DFT results

Compound  System  Method  Remark  Result
amorphous Si3N4 film surface with NH2 and NH site densities of 4.3 and 4.3 nm⁻², respectively  reaction [C2H3O2]* + Mo(NMe2)4 → NMe2* + [C2H3O2]Mo(NMe2)3 (Mo(NMe2)4 = tetrakis(dimethylamido)molybdenum) at a full inhibitor layer of acetic acid (bound by AcOH + NH2* → C2H3O2* + NH3; 4.3 per nm²), 1.16 nm² supercell  r2SCAN+rVV10  not checked against measurements; its edge-sharing tetrahedra may be unusually reactive; one patch of a glass that a learned potential made; the slab has a lower form  TS energy relative to separated reactants 1.70 eV; barrier height measured from the adsorbed state 2.39 eV; final-state energy with products adsorbed, relative to reactants at infinite separation -0.38 eV; ΔE, separated reactants → separated products 0.34 eV
Ru (0001), bare  reaction [C2H2N3]H* + Hf(NMe2)4 → [C2H2N3]Hf(NMe2)3* + HNMe2 (Hf(NMe2)4 = tetrakis(dimethylamido)hafnium) at a full inhibitor layer of 1,2,4-triazole (bound by triazole → C2H3N3*; 3.8 per nm²), less one molecule per cell,, 1.57 nm² supercell  optB88-vdW//r2SCAN+rVV10  not checked against measurements; the top may be a constrained point on the way into the layer  TS energy relative to separated reactants -0.89 eV
SiO2 glass  reaction Si-O + H2O → Si-OH + H-O of one molecule with one Si-O bond, for one 1.63 Å Si–O bond chosen for its low-energy transition state, attacked Si coordinated by 4 O, leaving O by 2 Si, Si–O–Si angle 117°  r2SCAN+rVV10  barely checked against measurements; a learned potential made the glass; probably about 0.2 eV too low, to judge by coupled cluster on molecules; the attacked bond doesn't fully break  transition-state energy relative to the gas-phase molecule and pristine glass 0.35 eV; ETS − E(lowest state of the molecule beside the bond) 0.79 eV
amorphous HfO2 with 6.7 OH/nm²  reaction [C4H9S]* + HfCp(NMe2)3 → NMe2* + [C4H9S]Hf(C5H5)(NMe2)2 (HfCp(NMe2)3 = (cyclopentadienyl)tris(dimethylamido)hafnium) at a full inhibitor layer of butanethiol (bound by BuSH + OH* → C4H9S* + H2O; 3.3 per nm²), less one molecule per cell,, 1.19 nm² supercell  r2SCAN+rVV10  not checked against measurements; from a constrained structure, not a true saddle; one patch of a glass that a learned potential made; the constraint may raise the top; the products lie above the transition state  TS energy relative to separated reactants 0.51 eV
a-Si2N2O with mixed termination (1.7 NH2 + 3.4 OH + 3.4 NH per nm²)  reaction O-H* + SiHCl3 → O-SiHCl2* + HCl, 1.18 nm² supercell  ωB97M-V//r2SCAN+rVV10  r2SCAN+rVV10 missed its lab check on barriers; its edge-sharing tetrahedra may be unusually reactive; one patch of a glass that a learned potential made; the slab has a lower form  TS energy relative to separated reactants -0.11 eV
a-SiOC (9 at.% C, H-free, Si42C10O64 supercell)  reaction Si-O + HCl → Si-Cl + H-O of one molecule with one Si-O bond, for one representative 1.67 Å Si–O bond, attacked Si coordinated by 3 O and 1 C, leaving O by 2 Si, Si–O–Si angle 131°  r2SCAN+rVV10  barely checked against measurements; the glass is a bond-switching model; probably about 0.2 eV too low, to judge by coupled cluster on molecules  transition-state energy relative to the gas-phase molecule and pristine glass 1.59 eV; ETS − E(lowest state of the molecule beside the bond) 2.15 eV
Cu native-oxide surrogate, Cu2O(100) with 5.6 bridging OH per square nanometer  reaction [C4H9O3P]H* + Ru(EtCp)2 → [C4H9O3P]Ru(EtCp)* + EtCpH (Ru(EtCp)2 = bis(ethylcyclopentadienyl)ruthenium) at a full inhibitor layer of butylphosphonic acid (bound by BuPO3H2 + OH* → PC4H10O3* + H2O; 5.6 per nm²), less one molecule per cell,, 1.43 nm² supercell  optB88-vdW//r2SCAN+rVV10  not checked against measurements; from a constrained structure, not a true saddle; the reference layer relaxed to a lower form  TS energy relative to separated reactants 4.34 eV; barrier height measured from the adsorbed state 5.32 eV
native oxide of Co metal (wurtzite CoO(0001) model, 5.7 bridging OH groups per nm²)  reaction HfCl4 → HfCl3* + Cl* at a full inhibitor layer of butanethiol (bound by BuSH + OH* → C4H9S* + H2O; 5.7 per nm²), less one molecule per cell,, 1.40 nm² supercell  r2SCAN+rVV10  not checked against measurements; from a constrained structure, not a true saddle; the top may be a constrained point on the way into the layer  TS energy relative to separated reactants 0.44 eV; inhibitor-induced shift in transition-state energy (inhibited minus uninhibited surface, each at its best site) 3.20 eV
W (110), bare  reaction [C2H5S]* + HfCp(NMe2)3 → NMe2* + [C2H5S]Hf(C5H5)(NMe2)2 (HfCp(NMe2)3 = (cyclopentadienyl)tris(dimethylamido)hafnium) at a full inhibitor layer of ethanethiol (bound by EtSH → C2H5S* + ½ H2; 6.1 per nm²), less one molecule per cell,, 1.48 nm² supercell  r2SCAN+rVV10  not checked against measurements; from a constrained structure, not a true saddle  TS energy relative to separated reactants 1.85 eV; barrier height measured from the adsorbed state 2.46 eV
Cu (111), bare  reaction HfCl4 → HfCl3* + Cl* at a full inhibitor layer of benzotriazole (bound by benzotriazole → C6H4N3* + ½ H2; 4.7 per nm²), less one molecule per cell,, 1.48 nm² supercell  optB88-vdW//r2SCAN+rVV10  not checked against measurements; the inhibitors move aside, over an unknown barrier  TS energy relative to separated reactants 0.07 eV; barrier height measured from the adsorbed state 1.39 eV; inhibitor-induced shift in transition-state energy (inhibited minus uninhibited surface, each at its best site) 0.78 eV; final-state energy with products adsorbed, relative to reactants at infinite separation -0.27 eV
amorphous TiO2 with 4.1 OH/nm²  reaction O-H* + Hf(NMe2)4 → O-Hf(NMe2)3* + HNMe2 (Hf(NMe2)4 = tetrakis(dimethylamido)hafnium) at a full inhibitor layer of 3-hexyne (bound by hexyne + H* → C6H11*; 2.7 per nm²), less one molecule per cell,, 1.46 nm² supercell  r2SCAN+rVV10  not checked against measurements; one patch of a glass that a learned potential made; the top may be a constrained point on the way into the layer  TS energy relative to separated reactants -0.57 eV; inhibitor-induced shift in transition-state energy (inhibited minus uninhibited surface, each at its best site) 1.62 eV
amorphous Al2O3 with 7.2 OH/nm²  reaction O-H* + MoO2Cl2 → O-MoO2Cl* + HCl at a full inhibitor layer of pyrrole (bound by pyrrole + OH* → C4H4N* + H2O; 2.7 per nm²), 1.11 nm² supercell  r2SCAN+rVV10  not checked against measurements; one patch of a glass that a learned potential made; the slab has a lower form  TS energy relative to separated reactants 0.14 eV; barrier height measured from the adsorbed state 1.20 eV; final-state energy with products adsorbed, relative to reactants at infinite separation -0.20 eV; ΔE, separated reactants → separated products 0.09 eV